According to DD-r2SCAN, magnesium replacing tin (Mg$_{\mathrm{Sn}}$) in rutile SnO$_2$ (spin-polarized, total moment 3 μB at charge state +1 and 2 μB at charge state 0) (remark: the same atoms are lower as another defect; the spin is unsure; such values missed their lab check) has an effective phonon energy at charge +1, +1/0 configuration coordinate of 32 meV, an E$_{rel}$ (q = 0, from the q = +1 geometry) of 1.25 eV, a Huang–Rhys factor on the q = 0 potential energy surface, starting from the q = +1 structure of 30, an effective phonon energy at charge 0, +1/0 configuration coordinate of 36 meV and a 0 K emission peak width (FWHM) for capture of a CBM electron by the +1 charge state of 0.52 eV. According to RPBE//r2SCAN+rVV10, the etch step (*Ge)2(*GeH)GeH + F2(g) → (*Ge)2(*GeH)GeF + HF(g) (F2 replacing H) on Ge(100)-(2×1), with one H on each dimer atom (1.28 nm² cell) (remark: not checked against measurements) has a reaction energy from separated reactants to separated products of -5.72 eV. According to ωB97X-D3(BJ), the gas-phase ligand exchange Co(Me-amd)2 + BH3 → CoH(Me-amd) + BH2N(C(CH3)(NCH3))(CH3) (Me-amd: N,N'-dimethylacetamidinate) has a transition-state entropy at 298 K and 1 bar (relative to the separated reactants, quartet path, step 2 of 2) of -157.1 J/(mol K) and a zero-point contribution to the transition-state enthalpy (relative to the separated reactants, quartet path, step 2 of 2) of 11.5 kJ/mol. At the PBEsol on HSE06 geometries level, a regular Si-Si bond with added F (charge -1; 1.0 Å into the Si from the interface; nearest its centre are F at 0.4 Å, Si at 2.1 Å and O at 2.5 Å) in a stack of Si$_4$O$_5$N$_2$ on (001)-oriented Si (remark: atoms' shifts narrowly missed their lab check; one small model of the interface; atoms move off their sites; a bond of the stack has broken) shows a defect-induced Si 2p core-level binding-energy shift without final-state effects, for an individual atom 6.0 Å from the defect centre of -0.21 eV. According to HSE06, the vacancy-silicon pair (Va$_{\mathrm{N}}$–Si$_{\mathrm{Al}}$) in w-AlN (spin-polarized, total moment 1 μB at charge state +1 and 0 μB at charge state 0) (remark: such energies were too low in their lab check) has a vertical photoluminescence energy for electron capture at charge +1 of 1.14 eV, a vertical optical ionization energy, electron to the conduction band, initial charge state 0 of 2.70 eV, a classical (Franck-Condon) emission energy for radiative hole capture at charge 0 of 2.89 eV and a vertical optical ionization energy, hole to the valence band, initial charge state +1 of 4.45 eV. At the r2SCAN level, the phosphorus-beryllium pair (P$_{\mathrm{C}}$–Be$_{\mathrm{Si}}$) in 4H-SiC (P6$_3$mc, hexagonal) (charge-state-specific ground-state geometry) (remark: not checked against measurements) shows a lowest principal elastic dipole moment at charge -1 and E$_F$ = E$_v$ (positive sign: defect expands the lattice) of 11.1 eV, a middle of the three eigenvalues of the elastic dipole P, charge state q = -1, Fermi level pinned at the VBM, P > 0 for expansion of 12.2 eV and a maximum eigenvalue of the elastic dipole tensor P$_{ij}$ for q = -1 and E$_F$ = E$_{VBM}$ (positive = expansive) of 16.3 eV. According to PBEsol, the band of the Si-H stretch of SiH3 bonded to C (the higher in wavenumber of 2 such; one mode per cell) at the reacting site after the step SiH4(g) → SiH3* + H* (at the two atoms of one dimer (bare Si and bare C)) on bare silicon (001) surface with a 2×1 reconstruction (cell covering 2.4 square nanometres) (remark: another conformer than in r2SCAN+rVV10; the product may have lower forms) has a harmonic frequency ω of 2137 cm-1. According to HSE06, Co on Si's site in Si2CN4 (Aea2) (with the pure elements as reservoirs) (remark: a hybrid suits this metal reservoir poorly; not checked against measurements) has a defect formation energy with E$_F$ halfway between the VBM and CBM of 3.68 eV, an energetically most favorable charge state, Fermi level halfway between VBM and CBM of -2 e, a formation energy at the VBM for charge state +1 of 5.56 eV, a formation energy at the VBM for charge state 0 of 5.75 eV, a formation energy at the VBM for charge state -1 of 6.67 eV and a formation energy at the VBM for charge state -2 of 9.46 eV. At the ωB97M-V//r2SCAN+rVV10 level, ZrCp(NMe2)3 adsorbed on fluorinated monoclinic ZrO2(-111), with 18.0 F per nm² (intact molecule, surface coverage 0.75 nm^-2) (remark: not checked against measurements; the surface is metastable, as it has a lower form; a bond of the surface opens) shows an adsorption energy (negative if bound) of -1.31 eV. According to LC-ωPBE + transition-state theory with a kT/h prefactor, a C dangling bond (backed by three Si, a C adatom on the hollow site) near the interface of SiO2 on the polar faces of 4H-SiC (model 3) (0.5 Å into the amorphous SiO2 from interface 1, the Si face, (0001), of 4H-SiC against SiO2, total charge 0, reaction: C• + H2 → C-H + H) (remark: one path at one site in one model; the products have a lower arrangement; the same calculation in HSE06 missed its lab check) has a log10 of the backward rate constant in s⁻¹, including ZPE correction, at 125 °C of 6.1 and a log10 of the backward rate constant in s⁻¹, including ZPE correction, at 400 °C of 9.1. At the r2SCAN level, bulk GaN (P63mc) in which chlorine occupies 2.78% of the nitrogen positions (impurity density 1.2×10²¹ cm⁻³) (regularly spaced neutral dopants, constrained to the pristine r2SCAN cell, no SO coupling) (remark: not checked against measurements) shows an ε$_F$ − ε$_c$ for rigid undoped-host bands at matched electron concentration of 1.797 eV and a Fermi-level DOS of the undoped crystal in the rigid-band approximation (RBA) at the same electron density n of 3.4e+21 per eV per cm³. At the LDA level, (Li, Hf) co-doped layered hexagonal GaN with 4.17% Li and 8.33% Hf on the cation sites, layers held flat (stress-free, Ga$_{42}$Hf$_4$Li$_2$N$_{48}$ SQS supercell, one configuration) (remark: not checked against measurements) shows a total energy difference with respect to the wurtzite phase of 359.1 meV per formula unit. At the r2SCAN level, an In atom (neighbours O at 2.09, 2.10, 2.11 and 2.54 Å; nearest metal Ga at 3.17 Å; 1.84 Å from the defect) with the most spin in its sphere at an O vacancy with one H 3.9 Å away (charge 0; as H on metal; the missing O was bonded to 1 In and 2 Ga; the metals nearest to the vacant site are Ga at 1.8 Å, In at 1.8 Å, Ga at 2.3 Å, In at 3.3 Å and Ga at 3.5 Å) in amorphous In-Ga oxide (In:Ga = 1:5) (remark: a learned potential made the glass; this form is never the stable one in HSE06) shows a s-projected atomic spin population (PAW sphere) of 0.091 electrons, a p-projected spin density integrated over the atomic PAW sphere of 0.069 electrons and a d-orbital spin population in the atom's PAW sphere of 0.005 electrons. At the r2SCAN level, the nitrogen-tin pair (N$_{\mathrm{i}}$–Sn$_{\mathrm{Hf}}$) in m-HfO$_2$ (charge state +1) (remark: such values missed their lab check) shows an initial-state ΔBE(O 1s) vs. defect-free crystal (single atom at r = 1.3 Å from defect center) of 2.40 eV, an initial-state ΔBE(O 1s) vs. defect-free crystal (single atom at r = 1.7 Å from defect center) of 0.38 eV, an initial-state ΔBE(O 1s) vs. defect-free crystal (single atom at r = 2.1 Å from defect center) of 0.56 eV, an initial-state ΔBE(O 1s) vs. defect-free crystal (single atom at r = 2.5 Å from defect center) of 0.42 eV, an initial-state ΔBE(O 1s) vs. defect-free crystal (single atom at r = 2.9 Å from defect center) of 2.36 eV and an oxygen 1s initial-state core-level shift (CLS) in binding energy with respect to the pristine crystal, for the one atom with the lower value among 2 inequivalent types 3.0 Å from the center of the defect of -0.01 eV. At the PBEsol level, one adsorbed S atom on an Al(110) substrate (remark: the same calculation in r2SCAN+rVV10 missed its lab check on barriers) shows a surface migration energy by the hopping mechanism, easiest direction of 0.244 eV and a surface migration energy by the hopping mechanism, second easiest direction of 0.416 eV. At the r2SCAN on HSE06 geometries level, Si on N's site next to Ti on Si's site in beta-Si3N4 (P63/m) (charge +3, spin 1, on the N site with 3 Si at a mean 1.74 Å, about Cs symmetry, nucleus: Si with 4 N at 1.70 to 1.79 Å, 3.13 Å from the atom with the most spin, mean of 2 alike) (remark: the isotropic part lacks core polarization) shows an A$_{iso}$(²⁹Si) of -2.36 MHz and a b(²⁹Si) (A∥ = a + 2b) of -0.44 MHz. At the DD-r2SCAN + one-dimensional multiphonon theory with HSE06 coupling level, rhenium replacing indium (Re$_{\mathrm{In}}$) in bixbyite In$_2$O$_3$ (Ia-3, cubic) (indium site having 6 oxygen neighbours, mean distance 2.18 Å, excess of spin-up over spin-down worth 2 μB at charge +2 and 3 μB at charge +1, charge +2 relaxed to a metastable form) (remark: from an extrapolated curve; other routes probably dominate; such values missed their lab check badly, and real capture can be far faster) shows a direct multiphonon electron capture cross-section at room temperature, charge state +2 of 4.8e-17 cm². At the r2SCAN on HSE06 geometries level, the tellurium-gallium pair (Te$_{\mathrm{As}}$–Ga$_{\mathrm{As}}$) in ZB GaAs (charge 0, spin 1/2, about Cs symmetry, nucleus: Ga with 4 Ga at 2.38 to 2.56 Å, part of the defect and with the most spin) shows a Voronoi spin population of the atom of 0.231 electrons. According to ωB97X-D3(BJ), the gas-phase protolysis HfH2(CH3O)2 + H2 → HfH3(CH3O) + CH3OH has an interatomic distance R(Hf-H) of the newly created bond in the first product of 1.87 Å, a BO_Mayer(Hf–H) of the new bond in product 1 of 0.96, a q_Hf (Hirshfeld, product 1) of 0.73 e, a length of the new hydrogen–oxygen bond in the second reaction product of 0.96 Å and a H–O Mayer bond order in the second product (new bond) of 0.98. According to TASK, an O vacancy with added H near the interface of orthorhombic Hf$_{0.5}$Zr$_{0.5}$O$_2$(100) on amorphous SiO$_2$ (in the amorphous SiO$_2$, 1.9 Å away from interface 1) (remark: one site in one model; shallow levels aren't counted; the passivant doesn't stay bonded at the defect; a nearby site is lower; a lower state of another sort isn't counted) has a thermodynamically stable charge state at E$_F$ = E$_{VBM}$ of orthorhombic Hf$_{0.5}$Zr$_{0.5}$O$_2$ of 3 e and a lowest-energy charge state with the Fermi level at the conduction-band minimum of orthorhombic Hf$_{0.5}$Zr$_{0.5}$O$_2$ of -1 e. At the PBEsol level, one adsorbed Ni atom on an Ag(100) substrate (remark: the same calculation in r2SCAN+rVV10 missed its lab check on metal adatoms) shows an adatom adsorption energy, E$_{ads}$ = E(slab+atom) − E(slab) − E(atom) of -3.555 eV. At the r2SCAN+rVV10//rev-vdW-DF2 level, the reaction Rh(EtCp)(CO)2(g) + 0.1786 CH3CH2OH(g) → Rh(s) + 5/7 cyclo[C(CHCH3)CHCHCHCH](g) + 2.179 CH2CO(g) (remark: this method missed its lab check, putting depositions too far uphill) shows a reaction energy (electronic) of 3.00 eV, a reaction free energy ΔG(T = 200 °C, p$_i$ = 1 bar for each gas) of 1.42 eV, a reaction free energy ΔG(T = 300 °C, p$_i$ = 1 bar for each gas) of 1.14 eV and a reaction free energy ΔG(T = 400 °C, p$_i$ = 1 bar for each gas) of 0.86 eV. According to PBEsol on r2SCAN geometries, Pt impurity in Hf (P6$_3$/mmc, hexagonal) (remark: the same calculation in r2SCAN missed its lab check on differences between solutes) has an equilibrium activation energy for diffusion by the vacancy mechanism, relative to its most stable site of 3.13 eV. At the PBEsol on r2SCAN geometries level, calcium replacing nickel (Ca$_{\mathrm{Ni}}$) in NiSi (Pnma, orthorhombic) (remark: not checked against measurements) shows a heat of solution of calcium (references: bulk Ca and bulk Ni) of 4.37 eV. According to PBEsol on rescaled r2SCAN geometries, Os$_2$Al$_3$ (I4/mmm, tetragonal) (remark: not checked against measurements) has an area-normalized bulk ballistic conductance G$_{bal}$/A along [100] at room temperature of 0.558 ×10¹⁵ S/m². According to RPBE, intragranular diffusion of Mo in bulk Ru (remark: the same calculation in r2SCAN missed its lab check) has an energy of Mo in the substitutional position above its ground-state configuration there of 0.00 eV and a relative energy of the substitutional Mo–vacancy pair on Ru sites, referenced to the most stable Mo state there of 2.65 eV. According to r2SCAN with semicore states, an O atom (bonded to 1 Ga and 3 Zn at 1.90 to 2.03 Å) in amorphous Ga-Zn-O with Ga:Zn = 2:1 (pristine, quenched model 6) (remark: such values missed their lab check; a learned potential made the glass) has a ¹⁷O NMR quadrupolar coupling parameter C_Q of -3.23 MHz. According to LAK on r2SCAN geometries, an O atom (bonded to 3 In and 1 Ga; 3.29 Å from the defect) at interstitial H (charge -1; as a hydroxyl; nearest metals In at 2.6 Å, In at 2.6 Å, Ga at 2.8 Å, Ga at 2.9 Å and In at 2.9 Å) in amorphous In-Ga-O with In:Ga = 2:1 (remark: such values missed their lab check; a learned potential made the glass; it may ionize in a larger cell; metals trap two of the electrons, and in HSE06 such forms are almost never as stable as charge +1; includes a lasting rearrangement of the glass; the sign means little, as η is near 1) has a ¹⁷O NMR quadrupolar coupling parameter C_Q of 3.00 MHz. According to r2SCAN, an In atom (neighbours O at 2.03, 2.06, 2.18, 2.19 and 2.58 Å; nearest metal In at 3.18 Å; 2.13 Å from the defect) at an O vacancy with one H 3.6 Å away (charge 0; as H on metal; the missing O was bonded to 1 In, 1 Ga and 1 Zn; the metals nearest to the vacant site are In at 1.9 Å, In at 2.0 Å, In at 2.1 Å, In at 3.3 Å and In at 3.8 Å) in amorphous 2:1:2 indium-gallium-zinc oxide (remark: a learned potential made the glass; this form is never the stable one in HSE06) has a s-projected atomic spin population (PAW sphere) of 0.006 electrons, a p-projected spin density integrated over the atomic PAW sphere of 0.006 electrons and a d-orbital spin population in the atom's PAW sphere of 0.003 electrons. At the harmonic transition-state theory on rev-vdW-DF2 level, the reaction Co(CO)3* → Co(CO)2* + CO* on Si-terminated CoSi2(111) precovered with 2.7 Co per nm² (1.12 nm² cell) (remark: this method missed its lab check on clean surfaces' barriers) shows a base-10 logarithm of the forward reaction rate constant in s⁻¹ at 200 °C of 11.5, a base-10 logarithm of the forward reaction rate constant in s⁻¹ at 300 °C of 11.7 and a base-10 logarithm of the forward reaction rate constant in s⁻¹ at 400 °C of 11.9. According to HISS, an undercoordinated O with one Hf neighbor near the interface of amorphous HfO$_2$ on monolayer WSe$_2$ (in the amorphous HfO$_2$, 1.3 Å away from interface 1) (remark: one site in one model; a metastable level in HSE06; includes a wider rearrangement of the stack; the same calculation in HSE06 missed its lab check) has a thermodynamic charge transition level ε(+1/0) relative to the valence band maximum of monolayer WSe$_2$ of 0.29 eV. At the r2SCAN level, Si on Ga's site with added H near the interface of SiO2 on the polar faces of GaN (3.3 Å into the GaN from interface 1, the Ga face, (0001), of GaN against SiO2) (remark: one site in one model; this method missed its lab check) shows a N-H bond length, charge state +2 of 1.018 Å, a harmonic N–H stretching wavenumber in charge state +2 of 3458 cm-1, an anharmonic N-H stretch wavenumber, charge state +2 of 3297 cm-1, a N-D stretch frequency in the harmonic approximation, charge state +2 of 2527 cm-1 and an anharmonic N-deuterium stretching vibrational frequency in the +2 charge state of 2440 cm-1.